PET-MAD-S 1.6 (machine-learned potential) run on SiRuGe (P4/nmm) finished: elastic tensor component C44 = 62.58 GPa, ν_VRH = 0.278, longitudinal acoustic velocity (polycrystalline average) = 5.665 km/s, S-wave velocity of the polycrystalline material = 3.139 km/s, Debye temperature Θ_D from the average sound velocity = 421.0 K